First-principles data

formula	symmetry	system	functional	result
intermetallic OsHgZn2	I4/mmm	-	PBEsol	density 14.50 g/cm³; states at Fermi level 0.39 per eV per atom
calcium aluminum silicide Ca2Al3Si	R-3m	-	r2SCAN, for the best-conducting or the mean polarisation	energy of the lowest plasmon for the best-conducting or the mean polarisation 13.92 eV
palladium lead sulfide Pd3Pb2S2	I213	-	PBEsol, Reuss's bound at 300 K	Reuss bulk modulus at 300 K by PBEsol 61.4 GPa
SrCaRh4	F-43m	-	r2SCAN	net magnetic moment 0.0 μB/atom
thallium indium chloride TlInCl2	P21/m	-	r2SCAN+rVV10	cohesive energy 3.00 eV/atom
iron mononitride (FeN)	F-43m	-	r2SCAN	highest vibration at Γ, without the longitudinal shift 527 cm⁻¹; lowest optical vibration 527 cm⁻¹; root-mean-square frequency of the vibrations 372 cm⁻¹
La3(B3O6)(BH4)2(BO3)(OH)	Pm	-	HSE06, of the electrons alone, at long wavelengths	birefringence 0.066; refractive index 1.614
actinium bismuth niobium oxide AcBiNb2O8	C2	-	r2SCAN	volume 14 Å³/atom
intermetallic LiTiPt2	Fm-3m	-	r2SCAN	net magnetic moment 0.0 μB/atom
lithium strontium aluminum hydride LiSrAlH6	F-43m	-	r2SCAN	largest coupling of a longitudinal thickness vibration 0.0 %; largest longitudinal piezoelectric strain coefficient 0.5 pC/N; largest longitudinal piezoelectric stress coefficient 0.03 C/m²; largest transverse coefficient e31,f of a clamped film 0.03 C/m²; largest longitudinal piezoelectric voltage coefficient 5.5 mV m/N; largest harvesting figure e31,f²/ε 0.0 GPa
NbSiSb	P4/nmm	-	r2SCAN	density 7.35 g/cm³; energy above competing phases -32 meV/atom; states at Fermi level 0.15 per eV per atom
boron sulfide (B2S3)	P63/m	-	HSE06	calculated least direct gap 3.02 eV
lithium palladium germanide Li2PdGe	F-43m	-	anisotropic Eliashberg theory in r2SCAN	superconducting temperature by anisotropic Eliashberg theory in r2SCAN 1.1 K
dipotassium ditelluride (KTe)	P-62m	-	r2SCAN	calculated Kane energy of the transition across the least direct gap 0.05 eV
calcium platinum germanide CaPtGe	Pnma	wavelength: 633, thickness: 10	PBEsol	chroma C* 12; share of sunlight that a flat surface absorbs 43 %; transmittance of daylight through a film 10 nm thick 41 %; width of the hyperbolic range of photon energy 0.00 eV; contrast of the reflectance between polarisations at 633 nm 26 points
intermetallic Au2Pb3Bi	P-4m2	-	r2SCAN	density 11.91 g/cm³; energy above competing phases 41 meV/atom; cohesive energy 2.97 eV/atom; states at Fermi level 0.58 per eV per atom